DFT results

With PET-MAD-S 1.6 (machine-learned potential), we obtain for monoclinic RbSnInBr$_4$Cl$_2$ (C2) (remark: doubtful: the cell and its end members may not have kept one structure) a mixing energy relative to RbSnInCl$_6$ and RbSnInBr$_6$ in the P312 structure of -2.218 meV/atom.